| Formula | Symmetry | Case | Theory | Result |
|---|---|---|---|---|
| K2NbRuO6 | Fm-3m | neutral V_O, calculated in a cell of 30 atoms | DFT (PBEsol) | near-Fermi-level density of states (DOS, window half-width ≈ 0.4 eV) 0.483 states/eV per atom |
| PdPt2AgO6 | Cmmm | - | DFT (r2SCAN) | mean atomic volume 11.7 Å³ per atom |
| K2NaBi | P6_3/mmc | - | HISS | calculated band gap 0.62 eV |
| LaOAt | - | Se_O in a sheet, 1 in every 8 substituted | DFT (r2SCAN) | calculated widest band gap in the vicinity of the Fermi level 3.205 eV; calculated energy gap between occupied and unoccupied states 3.205 eV |
| Hf6VC7 | C2/m | neutral C vacancy (site 4 of 4), 42-atom cell, from the pure elements | PET-MAD-S 1.6 (machine-learned potential) | defect formation energy 0.27 eV |
| K2Zn3O4 | C2/c | N_O (site 1 of 2), 1 in every 16 substituted | DFT-LDA | net spin magnetization integrated over the cell 1 μB; largest local magnetic moment (spin contribution) 0.553 μB |
| alpha-copper(I) gallium oxide | - | Mo_Ga, with 25% molybdenum | LDA+U | net spin magnetization integrated over the cell 2.984 μB; largest local magnetic moment (spin contribution) 2.250 μB |
| FrNa2SbS4 | I-42m | - | PET-MAD-S 1.6 (machine-learned potential) | mean atomic volume 31.1 Å³ per atom |
| Sc4Sb3AsO12 | R3m | - | DFT (PBEsol) | low-frequency dielectric constant 12.4 |
| kesterite-type copper zinc tin sulfide | - | Bi_S, 1 in every 16 substituted | hybrid DFT (HSE06) | calculated widest band gap in the vicinity of the Fermi level 0.249 eV; calculated energy gap between occupied and unoccupied states 0.000 eV |
| Ti3VCo4 | P4/mmm | - | DFT (PBEsol) | magnetization M 0.51 μ_B/atom |
| ordered Hf1.5Zr2.5InBi | Imm2 | - | DFT (r2SCAN) | calculated band gap 0.00 eV |
| cuprous nitride | Pm-3m | Rh_Cu, 1 in every 24 substituted | PET-OMat-S (machine-learned potential) | energy of substitution 0.97 eV |
| ScTiIrCo | F-43m | neutral Sc_Ir, calculated in a cell of 32 atoms | DFT (r2SCAN) | near-Fermi-level density of states (DOS, window half-width ≈ 0.4 eV) 0.525 states/eV per atom; spin polarization around the Fermi energy 43.54 %; net spin magnetization integrated over the cell 7.973 μB; largest local magnetic moment (spin contribution) 1.531 μB |
| Sn2InSbTe5 | P2_1 | ultrathin sheet, 2 monolayers | r2SCAN+rVV10 | conduction band minimum below the vacuum level 3.63 eV |
| MoCoNi2Si5(100) surface | I-4m2 | film 7.5 angstroms in thickness | DFT (PBEsol) | surface energy 1.90 J/m2 |